monoclinic HfO2(010) film contacted on both sides by Mo(110), O atom (bonded to 4 Hf at 2.09 to 2.21 Å; 2.6 Å from the defect's centre; 4.0 Å into the monoclinic HfO2(010) from the electrode's outer plane) at interstitial O (1.5 Å outside the electrode's outer plane) in a stack by r²SCAN (remark: one small model of the interface) => Bader charge of O (ground state) -1.38 e, gain of electrons on the atom with a core hole (in the bands within about 1 eV of the Fermi level) 0.00
(0001)-oriented wurtzite-phase ZnO, surface-hydroxylated to 5.6 bridging OH groups/nm², surface O atom (bonded to H and 2 Zn; accepting an H bond from O; 0.2 Å above the adsorbate-free surface's top heavy atom) beside the adsorbed product of the step O-ZnEt* + H2O2 → O-Zn(OEt)* + H2O (earlier: ZnEt2 binds at O-H and loses Et as C2H6), adsorbed at an areal density of 0.92/nm² by r2SCAN on r2SCAN+rVV10 geometries (remark: the slab has an unscreened polarization field; the product may have lower forms) => Bader charge of O (ground state) -1.27 e, Bader charge of O (with the core hole, counting its charge) -0.82 e